rhombohedral BaNi₄O₈ (No. 166)
functional: r2SCAN+U
compression modulus: 98 GPa